First-principles data

Calculations on PbLaO$_{2}$Cl (P2$_{1}$/m) with r2SCAN shifted to the HSE06 gap yield a refractive index at 589 nm nearly parallel to a* of 2.00, a refractive index at 5° from [001] at a wavelength of 589 nm of 2.06 and a b-axis refractive index at 589 nm of 2.07.
With r2SCAN+rVV10, we obtain for LaZnInSe$_{3}$ (Pnma) a volume per atom of 26.4 Å^3/atom.
With DFT (r2SCAN), we obtain for Sr$_{2}$Ni$_{2}$Zn$_{15}$ (R$\bar{3}$m) a Ni 3d orbital occupancy per atom of 9.1, a mean energy of the filled nickel 3d states measured from the Fermi level of -1.44 eV, a Zn 3d orbital occupancy per atom of 10 and a mean energy of the filled zinc 3d states measured from the Fermi level of -7.66 eV.
Calculations on U(BH$_{4}$)$_{4}$ (Cmcm) with r2SCAN+rVV10 shifted to the HSE06 gap yield a static refractive index n(0) of 1.77, an ε$_{∞}$ of 3.14, a RI at 589 nm of 1.82, a long-wavelength birefringence of 0.042, a birefringence (λ = 589 nm) of 0.055 and a V$_{d}$ of 19.